Calculated properties

Crystal & Space group & Method & B$_0$ [GPa] \\
\hline
In2C3N6 & C2/m & DFT-PBEsol & 97 \\
Mg4AsSe2Cl & I4/mmm & DFT-PBEsol & 55 \\
BeCdSn$_2$Bi$_4$ & I$\bar{4}$ & PET-OMAD-S (machine-learned potential) & 39 \\
SrCdOTe & P63mc & HISS & 48 \\
LaInF$_6$ & Fm$\bar{3}$m & vdW-DF3-opt1 & 75 \\
Ga$_2$Al$_5$As$_2$Sb$_5$ & R3m & DFT-PBEsol & 57 \\
BaSrPF & P4/nmm & PET-MAD-S 1.6 (machine-learned potential) & 36 \\
ordered W$_{0.5}$Mo$_{0.5}$Pt & P4/mmm & DFT-PBEsol & 312 \\
ScPt$_2$Cd & I$\bar{4}$m2 & MACE-MPA-0 (machine-learned potential) & 141 \\
Mg$_5$Hg$_2$S$_6$Se & Imm2 & PET-OMat-S (machine-learned potential) & 51 \\
ScAlTe$_3$ & P2$_1$/m & DFT-PBEsol & 24 \\
HfAsSb & P4/nmm & DFT-PBEsol & 104 \\
RhNaF₆ & #148 & CHGNet 0.3.0 (machine-learned potential) & 19 \\
NbTi2SiC4 & P3m1 & DFT-PBEsol & 187 \\
ScTiNi4Al2 & P4/mmm & PET-OMat-S (machine-learned potential) & 147 \\
CsNaMg2P2 & P4mm & DFT-PBEsol & 24 \\